Computed values

When monoclinic VAsP (space group #12) is calculated with DFT-r2SCAN, the second-order elastic constant C46 is 21.9 GPa.
When Sr2PdPtO6 (space group R-3) is calculated with DFT-r2SCAN, the second-order elastic constant C11 is 262 GPa, the second-order elastic constant C12 is 153 GPa, the second-order elastic constant C13 is 112 GPa, the second-order elastic constant C33 is 213 GPa, the second-order elastic constant C44 is 58.8 GPa and the second-order elastic constant C14 is 0.7 GPa.
When monoclinic NaScP2O7 (space group #14) is calculated with DFT-r2SCAN, the second-order elastic constant C11 is 92.0 GPa, the second-order elastic constant C12 is 27.0 GPa, the second-order elastic constant C13 is 42.4 GPa, the second-order elastic constant C22 is 121 GPa, the second-order elastic constant C23 is 37.5 GPa and the second-order elastic constant C33 is 134 GPa.
When orthorhombic La3Au4Zn4 intermetallic (space group #71) is calculated with DFT-r2SCAN, the unscreened Drude plasma frequency ħω_p is 3.52 eV, the minimum unscreened plasma energy over polarizations is 3.03 eV, the lowest plasmon frequency is 12.35 eV, the Q_LSP (−ε′/ε″) at 633 nm is 0.49, the opaque-surface solar absorptance α_sol is 35 % and the luminous transmittance of a 10 nm thick film is 29 %.
We ran DFT-r2SCAN on orthorhombic Mn5Al intermetallic (space group #65) and found that its shear modulus is 64.1 GPa, its Young's modulus of elasticity is 149 GPa, its Poisson's ratio (μ) is 0.16, its crystallographic density D_x is 6.05 g cm⁻³, its K is 74.1 GPa and its A_U is 1.9.
We ran DFT-HSE06 on monoclinic thallium lead osmium oxide (Tl2Pb2OsO6) (space group #12) and found that its computed electronic band gap is 0.00 eV.
We ran r2SCAN+U on monoclinic lithium aluminum chromium oxide (Li4AlCrO6) (space group #5) and found that its atomic volume is 8.1 Å^3/atom.
We ran r2SCAN+rVV10 on rhombohedral thallium erbium indium bromide (TlErIn2Br6) (space group #146) and found that its electron effective mass is 1.30 m_0.